First-principles data

The reaction Ta(NtBu)(NMe2)3 → Ta(NMe2)3* + NtBu* (Ta(NtBu)(NMe2)3 = (tert-butylimido)tris(dimethylamido)tantalum) on clean Mo(110) surface (1.12 nm² surface unit cell) was studied in optB88-vdW//r²SCAN+rVV10 (remark: not checked against measurements), where its reaction energy from the separated reactants to the adsorbed products, with the surface annealed equals -4.41 eV. A Ga atom (bonded to 4 O at 1.80 to 1.96 Å) in non-crystalline In–Ga–Zn oxide with [In]:[Ga]:[Zn] = 2:1:1 (quenched structure 2, no defects) was studied in r²SCAN with semicore states (remark: such values missed their lab check; a learned potential made the glass), where its C_Q (e²qQ/h) of ⁷¹Ga equals 23.0 MHz. the gas-phase electron-impact dissociative ionization CH2(SiCl3)2 + e⁻ → SiCl3CHSiCl3⁺ (rearranged) + H + 2e⁻ (parent molecule: bis(trichlorosilyl)methane) was studied in B2GP-PLYP-D3(BJ)//ωB97X-D3(BJ) (remark: not checked against measurements), where its thermochemical threshold E<sub>th</sub>(0 K) equals 12.93 eV. Within optB88-vdW//rev-vdW-DF2, AlCl4 on Al/Sc-terminated Al3Sc(111) (remark: the same calculation in rev-vdW-DF2 missed its lab check; some starts fell apart, so it may be short-lived) is found to have a formation energy (reference species: Al(s), HCl(g), H<sub>2</sub>(g)) of -6.38 eV. Within DFT-r2SCAN, an O atom (bonded to 1 In, 1 Ga and 1 Zn at 1.82 to 2.11 Å) in a-InGaZnO<sub>4</sub> (cooling rate 270 K/ps) (quenched structure 5, no defects) (remark: such values missed their lab check; a learned potential made the glass) is found to have a ¹⁷O quadrupolar coupling constant C_Q of 4.74 MHz and an electric-field-gradient (EFG) asymmetry η of 0.42. Within DFT-HSE06, interstitial Os (Os<sub>i</sub>) in diamond cubic Si (space group Fd-3m) (lowest formation energy configuration for each q) is found to have a relaxation volume at charge -1, Fermi level at the top of the valence band of -1.5 Å3, a defect relaxation volume in charge state -1 at E<sub>F</sub> = E<sub>CBM</sub> of 1.4 Å3, a lower bound over defect orientations of the formation energy change per unit tensile biaxial strain in the (001) plane, charge -1, Fermi level at VBM of 6 meV/%, an upper bound over defect orientations of the formation energy change per unit tensile biaxial strain in the (001) plane, charge -1, Fermi level at VBM of 14 meV/%, a strain derivative of the defect formation energy for uniaxial stress along [110] (tensile strain positive), charge state -1, E<sub>F</sub> at the VBM, minimum over defect orientations of 3 meV/% and an upper limit over orientations of the formation energy vs. tensile strain slope, uniaxial stress along [110], charge -1, Fermi energy at the valence band edge of 7 meV/%. Within DFT-r2SCAN, HfO<sub>2</sub> in the centrosymmetric orthorhombic Pbcn structure with yttrium and germanium substituting for 12.5% and 6.25% of the cations, respectively, and charge-balancing vacancies at 3.12% of the oxygen positions (fully relaxed Hf<sub>26</sub>Y<sub>4</sub>Ge<sub>2</sub>O<sub>62</sub> supercell, one special quasi-random structure) (remark: not checked against measurements) is found to have a smallest pseudocubic lattice constant of 4.960 Å, an intermediate edge length of the pseudocubic cell of 5.214 Å and a longest pseudocubic axis of 5.732 Å. 1-hexene adsorbed on amorphous Al2O3 with 7.2 OH per nm² (1.11 nm² cell, gas at 10 Pa) was studied in transition-state theory on ωB97M-V//r²SCAN+rVV10 (remark: not checked against measurements; one patch of a glass that a learned potential made; the slab has a lower form), where its log10 θ<sub>eq</sub> of the intact molecule at 250 °C, neglecting reactions equals -5.9. V<sub>2</sub>GaC MAX phase (single-crystalline, specularity parameter p = 0, average over crystal orientations) was studied in RPBE + a Boltzmann size-effect model (remark: not checked against measurements; its bulk resistivity comes from a calculation that missed its lab check), where its square-wire resistivity at 295 K and 5 nm linewidth equals 49.9 uOhm cm, its square-wire resistivity at 295 K and 10 nm linewidth equals 36.4 uOhm cm, its square-wire resistivity at 295 K and 20 nm linewidth equals 29.7 uOhm cm and its square-wire resistivity at 295 K and 50 nm linewidth equals 26.0 uOhm cm. Se on Al's site at the intrinsic stacking fault on (111) in Al (space group Fm-3m) was studied in PBEsol on rescaled r²SCAN geometries (VASP) (remark: not checked against measurements; a lower structure may be missing), where its ΔE<sub>seg</sub> (site adjacent to the fault plane, nearest position, negative = segregation favored) equals -0.130 eV. Within PBEsol + Boltzmann transport with a constant mean free path, rock-salt PdH (crystal structure from r2SCAN) (remark: the same calculation in r2SCAN missed its lab check; the lattice has imaginary phonons at 295 K in one or more functionals) is found to have an apparent charge-carrier density from the modulus of the mean Hall constant at 295 K of 23.1 ×10²² cm⁻³ and a Hall mobility per nm of mean free path at 295 K of 0.304 cm² V⁻¹ s⁻¹. an unsupported (001) nanosheet comprising 6 cationic layers of orthorhombic Pca21-HfO<sub>2</sub> (spontaneous polarization along c, positive termination takes up 1 OH⁻ and negative termination 1 H⁺, both per 26 Å²) was studied in r²SCAN+rVV10 (remark: not checked against measurements), where its average bond length of 2-fold coordinated O at the positive polar surface equals 1.99 Å, its average q<sub>Bader</sub> of O bound to 2 cations (P+ face) equals -1.28 e, its average bond length of 4-fold coordinated O at the positive polar surface equals 2.20 Å, its average q<sub>Bader</sub> of O bound to 4 cations (P+ face) equals -1.36 e, its average M–(μ_2-OH) bond length at the P+ surface equals 2.23 Å and its average Bader charge q<sub>B</sub> of OH bridging 2 cations on the positively polarised face equals -0.70 e. Ta diffusion via vacancies in Ta (space group Im-3m) (path: a nearest-neighbour hop) was studied in DFT-r2SCAN, where its activation barrier for hopping equals 0.81 eV. Within transition-state theory on r²SCAN+rVV10 (no better than guessing on published processes), the initial uptake of bis(ethylcyclopentadienyl)ruthenium after the inhibitor N,N-dimethylaniline (100 Pa; a full layer wherever it stays) on clean TiN(100) vs. amorphous Si<sub>3</sub>N<sub>4</sub> (4.3 NH<sub>2</sub>/nm², 4.3 NH/nm²) (p<sub>precursor</sub> = 10 Pa) (remark: this method missed its lab check on sticking probabilities; first steps on ideal surfaces, not a film's selectivity; one patch of a glass that a learned potential made; the limits are for a further step that takes 1 s or no time; the slab has a lower form; this approach missed its lab check on selectivity) is found to have a log₁₀ of uptake rate on TiN(100) over Si<sub>3</sub>N<sub>4</sub> (lower limit, 150 °C) of 16.6, a log₁₀ of uptake rate on TiN(100) over Si<sub>3</sub>N<sub>4</sub> (lower limit, 250 °C) of 13.5, a log10 of the TiN(100)/Si<sub>3</sub>N<sub>4</sub> uptake rate ratio, upper limit, at 150 °C of 21.8 and a log10 of the TiN(100)/Si<sub>3</sub>N<sub>4</sub> uptake rate ratio, upper limit, at 250 °C of 17.7. gaseous MoCp(allyl)(CO)⁺ (doublet, cation of: (allyl)(carbonyl)(cyclopentadienyl)molybdenum) was studied in ωB97X-D3(BJ), where its shortest Mo–C bond length (central atom to ligand) equals 2.061 Å, its longest Mo(center)–C(ligand) distance equals 2.354 Å, its C–Mo–Ct angle (Ct = cyclopentadienyl centroid) equals 109 deg, its C-Mo-allyl angle equals 110 degrees and its Cp-Mo-allyl angle equals 137 degrees. Interstitial F next to interstitial H in bixbyite In2O3 (space group Ia-3) (charge +1, spin 1/2, about C1 symmetry, nucleus: In with 6 O at 2.08 to 2.27 Å, 2.27 Å from the atom with the most spin) was studied in PBEsol on HSE06 geometries (remark: the defect's images may have set the spin's place; the isotropic part lacks core polarization), where its A<sub>iso</sub>(¹¹⁵In) equals -90.8 MHz and its ¹¹⁵In anisotropic HF coupling A<sub>aniso</sub> (A∥ = A<sub>iso</sub> + 2A_aniso) equals -1.62 MHz.